Mn-Au compound MnAu in P4/mmm by DFT-r2SCAN => L* (CIELAB colour) 74, redness (a*) 1, yellowness (b*) 4, colour coordinate C* (CIELAB) 4